Ni2Pd7 (Fmmm, no. 69) by EAM (force field) -> G_H 51.51 GPa, Hill Young's modulus E_H 141.3 GPa, Γ-point frequency of the computational cell's topmost phonon branch 210.7 cm^-1, ν (Hill average) 0.371, longitudinal wave speed c_L in a polycrystal 4.721 km/s, transverse wave speed c_T in a polycrystalline solid 2.135 km/s
MgV2Te4 (C2/m, no. 12) by DFT-r2SCAN -> average volume per atom 25.9 A^3/atom
Nb5Ga (P2/m, no. 10), -0.75% uniaxial strain along [100] by DFT-r2SCAN -> average volume per atom 17.5 A^3/atom
Ni3PtAu4 (R-3m, no. 166) by MACE-MPA-0 (machine-learned potential) -> G_H 47.21 GPa, Hill Young's modulus E_H 129.1 GPa, second-order elastic constant C11 229.8 GPa, second-order elastic constant C12 135.7 GPa, second-order elastic constant C13 119.1 GPa, second-order elastic constant C33 251.4 GPa
CoNiCuAl3 (P3m1), -1.6% biaxial strain in the (11-20) plane by DFT-PBEsol -> λ_e-ph 0.203, electron mean free path λ (300 K) 18.02 nm
IrNiGe (P4/nmm) by DFT-PBEsol -> electron-phonon resistivity at 300 K 73.1 μΩ-cm
ScY2N3 (Immm, no. 71) by DFT-HSE06 (remark: doubtful) -> m_e* 0.24 m0
K2NaI2Br (Immm, no. 71) by PET-OMat-S (machine-learned potential) -> formation energy per atom -1.60 eV per atom
TiSi2C3 (P3m1, no. 156) by DFT-r2SCAN -> formation energy per atom -0.29 eV per atom
Ca2AuBi (Fm-3m, no. 225), -2.25% biaxial strain in the (001) plane, other dimensions held by DFT-HSE06 (remark: without LO-TO splitting) -> top zone-centre optical mode 187 cm^-1
HfRu2B2 (I4/mmm, no. 139), at 12 GPa by r2SCAN-L -> DOS within ~0.2 eV of E_F 0.594 states/eV per atom
Ag2PbCdCl6 (R3) by DFT (LDA) -> computed minimum direct band gap 2.310 eV
ordered In0.8Al0.2N (R3m, no. 160) by MACE-MPA-0 (machine-learned potential) -> G_H 51.74 GPa, Hill Young's modulus E_H 136.3 GPa, second-order elastic constant C11 202.1 GPa, second-order elastic constant C12 84.62 GPa, second-order elastic constant C13 75.36 GPa, second-order elastic constant C33 250.4 GPa
HfRe3S6Te2 (P3m1, no. 156) by rVV10 (remark: without LO-TO splitting) -> top zone-centre optical mode 370 cm^-1
ordered In0.25Ga0.75As (I-42m, no. 121), at 6 GPa by DFT-r2SCAN (remark: without LO-TO splitting) -> top zone-centre optical mode 296 cm^-1
ordered Mg0.5Hg0.5O (C2/c, no. 15) by DFT-HSE06 -> computed minimum direct band gap 3.664 eV
CdSb2 (P43212) by DFT-r2SCAN -> average volume per atom 36.0 A^3/atom
AlCo3Pt2 (P2/m) by DFT-PBEsol -> bulk modulus B_0 215 GPa
PtP2O2 (R-3m, no. 166), at 3 GPa by rVV10 (remark: without LO-TO splitting) -> top zone-centre optical mode 566 cm^-1
wurtzite Si0.5Ge0.5 (P63mc, no. 186), +2.4% biaxial strain in the (0001) plane by DFT-PBEsol -> average volume per atom 22.1 A^3/atom
Mg4ZnS5 (R3m) by DFT-r2SCAN -> wavenumber of the lowest-lying optical phonon at the Brillouin zone centre (negative if imaginary) 47.39 cm^-1
Rb3ClBr2 (P-3m1, no. 164) by DFT-PBEsol -> wavenumber of the lowest-lying optical phonon at the Brillouin zone centre (negative if imaginary) 47.18 cm^-1, mean electronic dielectric constant ε_∞ 2.529, n_∞ (orientational average) 1.590, signed birefringence (n_ε − n_ω) -0.001
SnGe5P6 (Cm, no. 8), at 1.5 GPa by rVV10 -> average volume per atom 22.7 A^3/atom
CaCoMnGe2 (I-4m2, no. 119) by DFT-r2SCAN (remark: doubtful) -> wavenumber of the lowest-lying optical phonon at the Brillouin zone centre (negative if imaginary) 118.5 cm^-1